Simulation summary

Calculations on the reaction GeH2(g) + Cl* → GeH2Cl* (insertion in a surface bond) at a surface Ge atom on Cl-covered Ge(111) (1.25 nm² cell) with HSE06-D3(BJ)//r2SCAN+rVV10 with a ωB97M-V cluster correction (remark: not checked against measurements; other bonds change too) yield an E_ads of the unreacted molecule (negative = bound) of -0.65 eV and a reaction energy relative to the separated reactants of -2.13 eV.

Calculations on Zr(NEtMe)4 adsorbed on β-Si3N4(0001) with 6.0 NH2 and 6.0 NH per nm² (coverage 0.67 per nm², intact) with rev-vdW-DF2//r2SCAN+rVV10 (remark: not checked against measurements) yield an adsorption energy, negative when adsorption is favourable of -0.80 eV.

With PBEsol + Boltzmann transport with a constant mean free path, we obtain for Pt₂Ga₃ in P-3m1 (r2SCAN structure) (remark: not checked against measurements) a three-axis average of the transverse orbital MR at a field-mean free path product of 100 T nm of 1.5 %, a three-axis average of the transverse orbital MR at a field-mean free path product of 1000 T nm of 34 %, a longitudinal orbital MR (three-axis average, field × mean free path = 100 T nm) of 0.81 % and a longitudinal orbital MR (three-axis average, field × mean free path = 1000 T nm) of 16 %.

Calculations on an ordered monolayer of the alcohol C4H10O (R-OH → RO* + H*, R = butyl, H* on a surface anion) on bare monoclinic HfO2(001) (3.79 molecules per nm², 1 per cell) with optB88-vdW on rev-vdW-DF2 geometries (remark: this kind of calculation missed its lab check; such changes were mostly too negative) yield a ΔΦ (vacuum level shift, no band bending) of -1.48 eV.

Calculations on the NH⁺ + CH + 2e⁻ channel in electron ionization of gas-phase HCNH (parent molecule: iminomethyl radical) with r2SCAN-D4//ωB97X-D3(BJ) (remark: not checked against measurements; a ground state's spin is unsure) yield a thermochemical reaction threshold ΔE(0 K) of 20.77 eV.

Calculations on the reaction of SiHCl₃ with HCl to form SiCl₄ and H₂ in the gas phase with PBE0-D3(BJ)//ωB97X-D3(BJ) (remark: the same calculation in ωB97M-V missed its lab check on activation energies) yield a H(TS) − H(separated reactants) at 298 K on the singlet (S = 0) surface of 158.5 kJ mol⁻¹.

Calculations on Ru(10-11): Ru(CH₂C(CH)CH₂)(CO)₃* -> Ru(CO)₃* + CH₂C(CH)CH₂* with harmonic transition-state theory on r2SCAN+rVV10//rev-vdW-DF2 (remark: the same calculation in rev-vdW-DF2 missed its lab check on barriers; only an estimate, as no saddle converged) yield a log10 k_fwd (s⁻¹) at 200 °C of 8.4, a log10 k_fwd (s⁻¹) at 300 °C of 9.1 and a log10 k_fwd (s⁻¹) at 400 °C of 9.7.

Calculations on the H-transfer step from adsorbed HCO to the Mo(321) surface, HCO* → CO* + H* with RPBE//rev-vdW-DF2 (remark: not checked against measurements) yield a reaction energy for separately adsorbed reactants and products of -0.45 eV.

With B2GP-PLYP-D3(BJ)//ωB97X-D3(BJ), we obtain for the Ru(C₄H₆)(CO)⁺ + CO + 2e⁻ channel in electron ionization of gas-phase Ru(C₄H₆)(CO)₂ (ligand: butadiene) (remark: not checked against measurements) a thermochemical reaction threshold ΔE(0 K) of 9.27 eV.

With r2SCAN-D4/SMD//B3LYP-D4, we obtain for the aqueous cleavage of the Si-N bond of Si(NH2)3-N(CH3)2 (a cluster model of SiCN) by OH⁻ (3 further explicit waters, etchant at 1 mol/L, associative path) (remark: this method missed its lab check; the change with temperature is unreliable; ωB97M-V's Si-N barriers are far below those from measured etch rates) a log10 k (Eyring, per bond, k in s⁻¹, 80 °C, 1 M etchant) of 2.5.

Calculations on Cu₅Sn₂S₇ in C2 (r2SCAN structure, axes b < c < a) with r2SCAN + spin-orbit coupling + Boltzmann transport with a constant mean free path (remark: the same calculation in r2SCAN missed its lab check) yield a Hall carrier density at 295 K from the absolute value of the average Hall coefficient of 0.517 ×10²² cm⁻³ and a μ_H(295 K) per nm of mean free path of 3.27 cm2/V·s.

Calculations on bis(ethylcyclopentadienyl)ruthenium adsorbed on a full inhibitor layer of HCOOH (bound by HCOOH + OH* → CHO2* + H2O; 4.1 per nm²) on amorphous SiO₂ film surface with an areal OH density of 4.1/nm² (1.45 nm² cell) with optB88-vdW//r2SCAN+rVV10 (remark: not checked against measurements; one patch of a glass that a learned potential made; the slab has a lower form) yield an E_ads of the molecule (negative = bound) of -1.06 eV.

Calculations on the reaction Zr(C2H5)2* + F* + C2H6(g) → Zr(C2H5)3* + HF(g) at a top Zr atom (originally bonded to already come out onto the surface, 6.4 Å from its site, and has 6 F) on fluorinated (-111) facet of m-ZrO₂ carrying 18.0 F per square nanometre (in a rebuilt form of the surface, 1.33 nm² cell) with r2SCAN+rVV10 (remark: not checked against measurements; includes a rearrangement of the surface; the surface has many rebuilt forms, and lower ones may exist; the surface is metastable, as it has a lower form) yield a reaction energy for uptake of the ligand of 2.90 eV.

With LDA, we obtain for rutile TiO2 with 2 Al for Ti and 1 O vacancy in 8 formula units (lowest arrangement found, (101) film at +1% biaxial strain, space group P1, the ideal rutile cell's axes) (remark: the same calculation in r2SCAN+rVV10 missed its lab check; r2SCAN+rVV10 missed a lab check of how strain shifts anatase's soft mode; undoped rutile TiO2 comes out much too soft) a soft-mode frequency along the a axis of 270 cm⁻¹, a frequency of the soft mode polarized along b of 261 cm⁻¹, a frequency of the c-polarised soft phonon of 130 cm⁻¹, a soft-mode share of the a-axis lattice permittivity of 0.15, a fractional soft-mode contribution to ε_ion along b of 0.10 and a relative contribution of the soft mode to the lattice dielectric constant along c of 0.27.

Calculations on P replacing O in InGaZnO₄ in P2/m (Ga and Zn ordered in rows, charge 0, spin 1/2, on the O site with 2 Ga and 2 Zn at a mean 2.03 Å, about Cs symmetry, nucleus: Zn with 4 O at 1.92 to 2.04 Å and 1 P at 2.42 Å, 2.42 Å from the atom with the most spin) with PBEsol on HSE06 geometries (remark: this charge is never the stable one) yield a ⁶⁷Zn quadrupolar coupling constant C_Q of -8.47 MHz and a site spin magnetisation (Voronoi-cell integration) of 0.087 electrons.

Calculations on the AuAl₂(110) surface in Fm-3m (fluorite-type structure, 17.0 Å slab, relaxed in the 1×1 cell, cut between atomic planes 2.12 Å apart, with Au and Al outermost on both sides) with r²SCAN yield a work function φ of 4.64 eV.

With RPBE on rescaled rev-vdW-DF2 geometries, we obtain for substitutional Ga on one Al site 1.1 Å below the Al-terminated Al₃Ti(110) surface (remark: the same calculation in rev-vdW-DF2 missed its lab check on pure metals) an energy change on replacing one aluminum atom with gallium drawn from gaseous GaH₃ less 3/2 H₂, the removed atom going to solid aluminum of -1.21 eV and a solute segregation energy (zero at the corresponding site 4.0 Å deep, negative where this site is more stable) of -0.02 eV.

With HSE06, we obtain for V_O with added N near the a-Al₂O₃/a-InGa₃Zn₂O₈ interface (0.4 Å into the amorphous Al2O3 from interface 2) (remark: one site in one model; this method missed its lab check) a 14N isotropic hyperfine interaction at the main spin-bearing atom, charge state +4 of 49.2 MHz.

Calculations on gaseous TeCl4 (name: tellurium tetrachloride) with binary-encounter-Bethe (BEB) theory on Hartree-Fock orbitals with an ωB97M-V threshold (remark: not checked against measurements) yield an ionization rate constant K_iz for Maxwellian electrons at T_e = 2 eV of 2.7e-16 m³/s, an ionization rate constant K_iz for Maxwellian electrons at T_e = 3 eV of 2.7e-15 m³/s, an ionization rate constant K_iz for Maxwellian electrons at T_e = 5 eV of 2e-14 m³/s and an ionization rate constant K_iz for Maxwellian electrons at T_e = 10 eV of 1.1e-13 m³/s.

With ωB97X-D3(BJ), we obtain for gaseous TiCl(OH)3⁺ (doublet, cation of: chlorotrihydroxotitanium) a largest O–Ti–O bond angle of 117 °.

Calculations on polar orthorhombic (Pca21) Hf₀.₅Zr₀.₅O₂ with Ga on 3.12% of the cation sites and Ta on 3.12% of the cation sites (stress-free, one quasi-random Hf15Zr15GaTaO64 cell, uniform polarization reversal through the tetragonal structure) with r2SCAN+rVV10 (remark: not checked against measurements) yield a polarization switching barrier of 46.3 meV per formula unit, an E_reversed − E_initial (dopants fixed in place) of 0.6 meV per formula unit and a half of the polarisation reversal 2P_s along the c-axis of 51.8 μC/cm2.

With PBE0-D3(BJ)/SMD//B3LYP-D4, we obtain for neutral Ge–Si bond hydrolysis in GeH(SiH₃)₂–SiH₃ (SiGe cluster model) in water (3 further explicit waters, in pure water, direct path with no adduct) (remark: this method missed its lab check) a Gibbs free energy of the reactant complex relative to the separated reactants at 25 °C of 21.1 kJ mol⁻¹, a Gibbs energy of activation Δ‡G with respect to the separate reactants (Ge-O forms as Ge-Si breaks, transfer of 4 H, T = 25 °C) of 192.9 kJ mol⁻¹ and a ΔG_PC relative to isolated reactants (T = 25 °C) of 45.8 kJ mol⁻¹.

Calculations on AlEt3 adsorbed on bare W(110) (coverage 0.88 per nm², intact) with r2SCAN+rVV10 (remark: this method missed its lab check; counts from the monomer, though the vapour can be largely dimers; at best metastable, as a reacted form is lower in r2SCAN+rVV10) yield an adsorption energy, negative when adsorption is favourable of -2.73 eV.

With RPBE//r2SCAN+rVV10, we obtain for the etch step (*Si)SnF3 + HF(g) → *SiH + SnF4(g) (HF breaking the last Sn-Si back bond; once the site has reacted with 2 F2; Sn in place of the reacting Si atom) on Si(100)-(2×1), with one F on each dimer atom (1.18 nm² cell) (remark: not checked against measurements) an adsorption energy ΔE_ads of the unreacted species (more negative = more strongly bound) of 0.00 eV.

Calculations on InGaZnO4 (R3m) with Ge on 11.1% of the Ga sites (1.4×10²¹ cm⁻³) (crystal with Ga and Zn in separate layers, periodic array of neutral dopants, at the undoped r2SCAN lattice, no spin-orbit coupling) with LAK on r2SCAN geometries (remark: not checked against measurements) yield a dopant scattering strength for electrons 1.51 eV from the band edge at scattering vector 0.73 Å⁻¹, as rms matrix element times cell volume of 52 eV Å³.

Calculations on one impact of a neutral 25 eV Ar atom on clean Cu(111) (incident along the normal, on a line that passes 0.71 Å from Cu at the top and 1.90 Å from Cu at the top, slab at 0 K, depths below the host's highest atom, negative above it) with r2SCAN molecular dynamics (remark: one trajectory, not a mean) yield a total kinetic energy of the slab atoms after 161.2 fs of 5.43 eV.

Calculations on an O atom (neighbours Zn at 1.96 Å (which has 4 O), Zn at 2.07 Å (4 O), In at 2.08 Å (5 O), In at 2.15 Å (5 O); 2.89 Å from the defect) at interstitial H (charge -1; as H on metal; nearest metals Ga at 1.6 Å, Zn at 2.1 Å, Zn at 3.0 Å, In at 3.2 Å and Zn at 3.3 Å) in a-InGaZnO (In:Ga:Zn = 1:1:2) with r²SCAN (remark: such values missed their lab check; a learned potential made the glass; usually not the lowest form at this charge; includes a lasting rearrangement of the glass) yield a ¹⁷O quadrupolar coupling constant C_Q of 2.66 MHz and an asymmetry parameter of the nuclear quadrupole interaction of 0.23.

With r²SCAN, we obtain for calcium and silicon co-doped AlN, hexagonal BN-like polymorph with planarity enforced, 8.33% and 8.33% of cation sites respectively (clamped to the wurtzite phase's (0001) plane at -1% biaxial strain, one quasi-random Al40Ca4Si4N48 cell) (remark: the same calculation in HSE06 missed its lab check) a computed E_gap (counting any defect levels) of 3.56 eV.

Calculations on SiH₃OC(CF₃)(CHC(CF₃)(O))(a) → SiH₂OC(CF₃)(CHC(CF₃)(O))(a) + H(a) on iridium(111) with optB88-vdW//rev-vdW-DF2 (remark: not checked against measurements; a pose with a barely broken bond is lower) yield a reaction energy for separately adsorbed reactants and products of -2.98 eV.

With rev-vdW-DF2, we obtain for SiCl₃OC(CH₃)(CHC(CH₃)(O))* → acac* + SiCl₃* on the Si-terminated PtSi(011) surface (b < a < c) (acac: acetylacetonate) (remark: this method missed its lab check; a lower, chelated state may have been missed; only an estimate, as no saddle converged) an E_a from the adsorbed reactant of 1.31 eV.

With r²SCAN, we obtain for wurtzite Al₀.₆₇Sc₀.₃₃N co-doped with Zn (2.08% of cation sites) and Ti (2.08% of cation sites) (stress-free, one quasi-random Al30Sc16TiZnN48 cell) a c-axis longitudinal speed of sound under open-circuit conditions of 8.64 km/s.

Calculations on CH3CH2SH on clean Pt(111) (coverage 0.94 per nm², intact) with r2SCAN+rVV10 (remark: this method missed its lab check) yield an adsorption energy, negative when adsorption is favourable of -1.72 eV.